First-principles data

* amorphous multicomponent oxide with In, Ga and Zn cations in a mole ratio of 2:1:2, In atom (neighbours O at 2.12, 2.15, 2.17, 2.20 and 2.24 Å; nearest metal Ga at 2.96 Å; 2.19 Å from the defect) at an O vacancy (charge +1; the missing O was bonded to 2 In and 2 Zn; nearest metals Zn at 1.8 Å, Zn at 1.9 Å, In at 2.2 Å, In at 2.6 Å and Ga at 3.3 Å): LAK on r²SCAN geometries (remark: a learned potential made the glass; it may ionize in a larger cell; this form is never the stable one in HSE06) s contribution to the local spin moment in the PAW sphere 0.007 electrons, p-orbital spin population in the atom's PAW sphere 0.009 electrons, d component of the site-projected spin magnetisation (PAW sphere) 0.007 electrons
* O-site N dopant in low-density a-InGaZnO₄ (4.75 g/cc), at an O site originally bonded to Zn at 1.95 Å, Zn at 2.00 Å, Zn at 2.05 Å, In at 2.06 Å: HISS (remark: a learned potential made the glass; not checked against measurements, and a related check on crystals missed; one site in one model) transition level (-/+) below E_c 1.19 eV, transition level (-/+) above E_v 2.27 eV
* S-adsorbed Mo(110) (θ = 4.8 S/nm², initially adsorbate-free surface), 0.84 nm² cell: RPBE//r²SCAN+rVV10 (remark: r2SCAN+rVV10 missed its lab check on level shifts) φ 4.87 eV, work function change relative to the unmodified surface 0.49 eV
* NiSi (Pnma), free-standing 1.84 nm thick (010) film, 11 atomic layers, with 3.5 H atoms/nm² adsorbed in an ordered layer on the top face, 300 K, current along [001]: DFT (r2SCAN) (remark: not checked against measurements) conductance per unit width in the ballistic limit 8.28 G₀/nm, specific ballistic conductance G_b/A 0.350 ×10¹⁵ S/m², ballistic G/A as a fraction of the bulk value 0.696, bulk-normalized conductivity (CRTA, same τ as bulk) 0.403, ballistic conductance relative to the clean film along the same crystal direction 0.795
* bare HfO₂(1̄11) in the monoclinic phase, reaction HfCl4 → HfCl3* + Cl* (dissociative adsorption), 1.31 nm² cell: r²SCAN+rVV10 (remark: this method missed its lab check on barriers; a lower path may exist) E_a from the adsorbed state 0.81 eV, energy of the transition state above the separated reactants -2.67 eV, reverse reaction barrier 0.45 eV
* amorphous Ga2O3, Ga atom (neighbours O at 1.87, 1.89, 1.89 and 2.01 Å; nearest metal Ga at 2.86 Å; 1.73 Å from the defect) at an O vacancy (charge +1; the missing O was bonded to 3 Ga; nearest metals Ga at 1.7 Å, Ga at 1.9 Å, Ga at 2.4 Å, Ga at 3.3 Å and Ga at 3.6 Å): DFT (r2SCAN) (remark: not checked against measurements; a learned potential made the glass; this method's Ga and In couplings were 30 to 70% too small in two measured radicals; the isotropic part lacks core polarization; this form is never the stable one in HSE06) ⁶⁹Ga Fermi-contact hyperfine constant 1000 MHz, gallium-69 principal hyperfine value of least magnitude 960 MHz, ⁶⁹Ga hyperfine principal value (intermediate in magnitude) 964 MHz, ⁶⁹Ga HFC tensor principal value of greatest magnitude 1076 MHz
* rutile GeO₂ (No. 136), point defect Hf_Ge, in its lowest form at each charge: hybrid DFT (HSE06) (remark: not checked against measurements) V_rel (q = 0) 10.2 Å^3, dE_f/dε for biaxial strain in the (001) plane, tension positive, q = 0 -156 meV/%, strain derivative of the defect formation energy under uniaxial tension along [100], charge state 0 -43 meV/%
* a-SiO₂ with a surface OH coverage of 4.1 per nm², dicarbonyl(methylcyclopentadienyl)(nitrosyl)molybdenum adsorbed, 1.45 nm² cell, gas at 10 Pa: transition-state theory on HSE06-D3(BJ)//r²SCAN+rVV10 (remark: not checked against measurements; one patch of a glass that a learned potential made; the slab has a lower form) common logarithm of the fraction of sites occupied by the intact molecule at equilibrium at 250 °C, disregarding reactions -3.3
* HNMe2 adsorbed on Si(100)-(2×1), with one OH and one H on each dimer, and every OH on the same side of the row, coverage 0.85 per nm², intact: RPBE-D3//r²SCAN+rVV10 (remark: not checked against measurements) binding energy to the surface (negative if bound) -0.78 eV
* epsilon-CoSi, (001) top surface, current in that plane and perpendicular to [100], single crystal with fully diffuse surfaces: r²SCAN + a Boltzmann size-effect model (remark: not checked against measurements; its bulk resistivity comes from a calculation that missed its lab check; leaves out conduction by topological surface states) film resistivity ρ at t = 5 nm, T = 295 K 227 μΩ·cm, film resistivity ρ at t = 10 nm, T = 295 K 161 μΩ·cm, film resistivity ρ at t = 20 nm, T = 295 K 121 μΩ·cm
* Ru(0001), with a quarter layer of O in hcp hollows (2×2), surface O atom (bonded to Ru, and to B of the adsorbate; 0.9 Å above the adsorbate-free surface's top heavy atom) beside reacted BCl3 (split into BCl2 (on O and Ru) and Cl (on Ru)), coverage 0.99 per nm²: r²SCAN on r²SCAN+rVV10 geometries (remark: other products may be lower) ground-state Bader charge of O -1.39 e, atoms-in-molecules (AIM) charge on O with the core vacancy present and its charge counted -0.86 e
* Ca5Pb3 (P63/mcm), r2SCAN structure: r²SCAN + Boltzmann transport with a constant mean free path (remark: not checked against measurements) relative resistivity change in a transverse magnetic field (orbital effect, averaged over three axes, B times mean free path of 100 T nm) 2.7 %, relative resistivity change in a transverse magnetic field (orbital effect, averaged over three axes, B times mean free path of 1000 T nm) 57 %, ordinary (orbital) longitudinal magnetoresistance averaged over three axes at a field–mean-free-path product of 100 T nm 1.1 %, ordinary (orbital) longitudinal magnetoresistance averaged over three axes at a field–mean-free-path product of 1000 T nm 12 %
* ZB InAs, point defect Ti_In, charge +1, no free-carrier scattering, 1e20 defects/cm³: HSE06 (partly with r²SCAN force constants) + T-matrix and Boltzmann transport (remark: the same calculation in r2SCAN missed its lab check on dopants that give free carriers; the defect's scattering is probably a little low) lattice thermal conductivity at 300 K with defect scattering from force-constant changes only 18.5 W m⁻¹ K⁻¹
* the gas-phase dissociative electron attachment e⁻ + Hf(OH)4 → Hf(OH)3⁻ + OH: CCSD(T)//ωB97X-D3(BJ) (remark: not checked against measurements) thermodynamic energy threshold E_thr at 0 K 5.11 eV
* amorphous multicomponent oxide with In, Ga and Zn cations in a mole ratio of 5:1:6, O atom (bonded to 1 In and 3 Zn; 3.06 Å from the defect) at interstitial H (charge +1; as a hydroxyl; nearest metals Zn at 2.2 Å, Zn at 2.3 Å, Zn at 2.4 Å, In at 2.8 Å and In at 2.9 Å): HSE06 on r²SCAN geometries (remark: such values missed their lab check; a learned potential made the glass; the sign means little, as η is near 1) ¹⁷O quadrupole coupling constant (C_Q) 2.30 MHz
* gaseous CuCl(N2), name: chloro(dinitrogen)copper: binary-encounter-Bethe (BEB) theory on Hartree-Fock orbitals with an ωB97M-V threshold (remark: not checked against measurements; Hartree-Fock's electronic state may differ from DFT's) electron-impact TICS at 70 eV 8.68 Å², electron-impact TICS at 100 eV 8.81 Å², electron-impact TICS at 200 eV 7.65 Å², electron-impact TICS at 500 eV 4.99 Å², electron-impact TICS at 1000 eV 3.20 Å²
* MoSi₂ (001) surface (No. 139), outer planes as cut: Si/Si/Mo/Si at depths of 0.0/1.3/2.6/3.9 Å, axes: 3.2 × 3.2 × 7.9 Å: r²SCAN+rVV10//rev-vdW-DF2 (remark: not checked against measurements) γ_surf (at mid-range chemical potentials) 3.5 J/m2
* gas-phase reaction InMe2(dmp) → InMe(dmp) + Me, dmp: 3-dimethylaminopropyl: a collision-limit estimate on r²SCAN-D4//PBE0-D3(BJ) (remark: not checked against measurements) log10 of the upper limit to the high-pressure-limit rate constant (s⁻¹) at 200 °C -9.1, log10 of the upper limit to the high-pressure-limit rate constant (s⁻¹) at 300 °C -4.3, log10 of the upper limit to the high-pressure-limit rate constant (s⁻¹) at 400 °C -1.0
* 4H-SiC, Ti_Si-V_Si complex, 4H polytype, charge -2, spin 1, on the hexagonal site of Si and the quasi-cubic site of Si, about Cs symmetry, nucleus: Si with 4 C at 1.84 to 1.90 Å, 3.7 Å from the atom with the most spin, mean of 2 alike: PBEsol on HSE06 geometries (remark: the isotropic part lacks core polarization) ²⁹Si isotropic hf coupling (A_xx + A_yy + A_zz)/3 8.38 MHz, ²⁹Si anisotropic hyperfine parameter b (with A∥ = a + 2b) -0.42 MHz
* COH(a) → OH(a) + C(a), Mo₃Si(110), Si termination: r²SCAN+rVV10//rev-vdW-DF2 (remark: the same calculation in rev-vdW-DF2 missed its lab check) forward barrier E_a,fwd, referenced to the adsorbed reactant 0.85 eV
* an isolated pair of neutral Ne and V atoms, lowest electronic state found, relative to the separate atoms: scalar-relativistic CCSD(T) (remark: not checked against measurements) interatomic potential energy U(r) at r = 1.5 Å 4.946 eV, interatomic potential energy U(r) at r = 1.6 Å 3.110 eV, interatomic potential energy U(r) at r = 1.8 Å 1.343 eV, interatomic potential energy U(r) at r = 2 Å 0.712 eV, interatomic potential energy U(r) at r = 2.2 Å 0.462 eV, interatomic potential energy U(r) at r = 2.4 Å 0.325 eV
* LaGeI (P-3m1), r2SCAN structure: r²SCAN + SOC (remark: without dispersion, so weakly bound layers or chains may lie too far apart) Sharvin conductance per unit area through the (0001) plane 0.0234 ×10¹⁵ S/m², Sharvin conductance per unit area through the (101̄0) plane 0.241 ×10¹⁵ S/m², Sharvin conductance per unit area through the (112̄0) plane 0.252 ×10¹⁵ S/m², Sharvin conductance per unit area through the (101̄1) plane 0.230 ×10¹⁵ S/m²
* H atom transfer from adsorbed CH₄ to the Al-terminated RuAl(100) surface, leaving CH₃*: optB88-vdW//rev-vdW-DF2 (remark: the same calculation in rev-vdW-DF2 missed its lab check) forward barrier E_a,fwd, referenced to the adsorbed reactant 1.56 eV, saddle-point energy with respect to the gaseous reactant 1.41 eV
* isolated Zn atom dissolved in a-SiOₓ of composition x = 1.5, mean over cells' lowest sites: PBEsol on r²SCAN geometries (remark: not checked against measurements; the glass is a bond-switching model) transition level (0/2+) above E_v 0.25 eV